Computed values

r²SCAN run on Mg₃Pd₄Ag (space group R-3m) finished: per-atom electron population of the occupied Pd(4d) states = 9.6, palladium 4d band centre (filled states only, Fermi level at zero) = -3.05 eV, per-atom electron population of the occupied Ag(4d) states = 9.9, silver 4d band centre (filled states only, Fermi level at zero) = -4.80 eV
r2SCAN+rVV10 run on C₁₅H₁₅ClN₂O₃ (space group P-1) finished: per-atom electron population of the occupied N(2p) states = 3.8, N 2p-band center vs. VBM (occupied states) = -5.30 eV, per-atom electron population of the occupied Cl(3p) states = 5.0, Cl 3p-band center vs. VBM (occupied states) = -2.69 eV
r²SCAN run on La₆Pt₃C (space group P2₁/c) finished: per-atom electron population of the occupied C(2p) states = 3.1, carbon 2p band centre (filled states only, Fermi level at zero) = -1.74 eV
r2SCAN+U run on CoTiTaO₆ (space group P4₂nm) finished: per-atom electron population of the occupied Co(3d) states = 7.1, Co 3d-band center vs. VBM (occupied states) = -2.32 eV, per-atom electron population of the occupied Ti(3d) states = 1.8, Ti 3d-band center vs. VBM (occupied states) = -3.69 eV, per-atom electron population of the occupied Ta(5d) states = 2.3, Ta 5d-band center vs. VBM (occupied states) = -4.27 eV
r²SCAN run on KNb3O6(TeO3)2 (space group Pbcm) finished: per-atom electron population of the occupied Te(5p) states = 1.8, Te 5p-band center vs. VBM (occupied states) = -3.99 eV, per-atom electron population of the occupied O(2p) states = 4.9, O 2p-band center vs. VBM (occupied states) = -2.29 eV
r²SCAN run on Y₂PtSn (space group P2₁/m) finished: per-atom electron population of the occupied Sn(5p) states = 3.3, tin 5p band centre (filled states only, Fermi level at zero) = -2.20 eV
r2SCAN+rVV10 run on C₁₆H₁₂ClFO₃S (space group P-1) finished: per-atom electron population of the occupied S(3p) states = 1.6, S 3p-band center vs. VBM (occupied states) = -7.34 eV, per-atom electron population of the occupied Cl(3p) states = 5.1, Cl 3p-band center vs. VBM (occupied states) = -3.06 eV, per-atom electron population of the occupied F(2p) states = 5.2, F 2p-band center vs. VBM (occupied states) = -6.06 eV
r²SCAN run on RhIrGa₂ (space group P4/mmm) finished: per-atom electron population of the occupied Ga(4p) states = 2.1, gallium 4p band centre (filled states only, Fermi level at zero) = -5.32 eV
r²SCAN run on BaMo₂O₄(PO₄)₂ (space group P2₁/c) finished: per-atom electron population of the occupied Ba(5p) states = 5.9, Ba 5p-band center vs. VBM (occupied states) = -9.89 eV, per-atom electron population of the occupied Mo(4d) states = 3.4, Mo 4d-band center vs. VBM (occupied states) = -3.89 eV, per-atom electron population of the occupied P(3p) states = 1.0, P 3p-band center vs. VBM (occupied states) = -4.93 eV
r²SCAN run on AlTa₇N₈ (space group Fm-3m) finished: per-atom electron population of the occupied Al(3p) states = 0.6, aluminum 3p band centre (filled states only, Fermi level at zero) = -8.01 eV, per-atom electron population of the occupied Ta(5d) states = 3.4, tantalum 5d band centre (filled states only, Fermi level at zero) = -4.68 eV, per-atom electron population of the occupied N(2p) states = 4.2, nitrogen 2p band centre (filled states only, Fermi level at zero) = -6.69 eV
r2SCAN+rVV10 run on Bi2MgS4 (space group Fd-3m) finished: per-atom electron population of the occupied Bi(6s) states = 2.0, Bi 6s-band center vs. VBM (occupied states) = -9.70 eV, per-atom electron population of the occupied Bi(6p) states = 2.1, per-atom electron population of the occupied S(3p) states = 4.9, S 3p-band center vs. VBM (occupied states) = -2.21 eV
r²SCAN run on TbPdIn (space group P-62m) finished: per-atom electron population of the occupied In(5p) states = 2.2, indium 5p band centre (filled states only, Fermi level at zero) = -2.32 eV
r²SCAN run on Ca₂YNbO₆ (space group C2/m) finished: per-atom electron population of the occupied Y(4d) states = 1.2, Y 4d-band center vs. VBM (occupied states) = -2.29 eV, per-atom electron population of the occupied Nb(4d) states = 2.5, Nb 4d-band center vs. VBM (occupied states) = -3.27 eV, per-atom electron population of the occupied O(2p) states = 5.1, O 2p-band center vs. VBM (occupied states) = -1.63 eV
r²SCAN run on LiThF5 (space group I41/a) finished: per-atom electron population of the occupied Th(6d) states = 1.1, Th 6d-band center vs. VBM (occupied states) = -2.44 eV, per-atom electron population of the occupied Th(5f) states = 0.5, Th 5f-band center vs. VBM (occupied states) = -1.54 eV, per-atom electron population of the occupied F(2p) states = 5.5, F 2p-band center vs. VBM (occupied states) = -1.30 eV
r²SCAN run on Na₂MgHfS₄ (space group P2/m) finished: per-atom electron population of the occupied Hf(5d) states = 2.5, per-atom electron population of the occupied S(3p) states = 5.1, S 3p-band center vs. VBM (occupied states) = -2.00 eV
r²SCAN run on Y₃PtAgAuIn₃ (space group P-6) finished: per-atom electron population of the occupied Y(4d) states = 2.1, yttrium 4d band centre (filled states only, Fermi level at zero) = -2.46 eV, per-atom electron population of the occupied Pt(5d) states = 9.0, platinum 5d band centre (filled states only, Fermi level at zero) = -3.51 eV, per-atom electron population of the occupied Ag(4d) states = 9.7, silver 4d band centre (filled states only, Fermi level at zero) = -5.61 eV